Simulation summary

r²SCAN+rVV10 predicts that hexagonal boron nitride has a bulk modulus of 145 GPa. As measured, it has a bulk modulus of 36.5 GPa (hexagonal (graphite-like), 300 K). HSE06, on the structure from r²SCAN+rVV10 gives Hf2O3Se in P21 an electronic permittivity in HSE06 of 5.52. r2SCAN meta-GGA predicts that Zr3Sc2N6 in C2/m has a bulk modulus of 192 GPa. r2SCAN meta-GGA gives the (100) surface of Sc2Ba2O5 in Pbam a surface energy of 0.94 J/m2. HSE06 hybrid DFT predicts that NbPbTl3O5 in Cm has a computed least direct gap of 2.75 eV, a computed band gap with spin-orbit coupling of 2.28 eV, a density of 9.09 g/cm³ and an energy above competing phases of 40 meV/atom. r2SCAN meta-GGA predicts that SnTe3O8 in Ia-3 has a computed band gap of 3.84 eV. r2SCAN meta-GGA predicts that NaMg5CdInO8 in Immm (carriers: electrons, per-atom: 0.05) has a superconducting temperature by anisotropic theory with 0.05 electrons per atom in r2SCAN of 15.7 K, an electron-phonon coupling λ with 0.05 electrons per atom in r2SCAN of 0.97 and a logarithmic mean energy of the phonons that couple with 0.05 electrons per atom in r2SCAN of 20.1 meV. r2SCAN meta-GGA gives BeAcSi in P6_3/mmc a computed band gap of 0.00 eV.